Simulation summary

- a-InGaZnO$_4$ (cooling rate 270 K/ps), In atom (bonded to 5 O at 2.07 to 2.30 Å), defect-free, quenched sample 5: r²SCAN with semicore states (remark: such values missed their lab check, which had only other elements; a learned potential made the glass) quadrupole coupling C_Q of ¹¹⁵In 209 MHz